Simulation summary

compound, space group, case, functional, calculated bandgap energy [eV]
Cd3ZnS4, P-43m, +1% biaxial strain in the (001) plane, PBE+D3, 1.42